{"formula": "monoclinic Cs₂RbGe₂Br₇", "sg": "C2/m", "case": "As substituting for Ge (AsGe)", "xc": "r2SCAN+rVV10 with HSE06 band edges", "unpaired electrons (charge +1)": 0.00, "unpaired electrons (charge 0)": 1, "unpaired electrons (charge -1)": 0.00}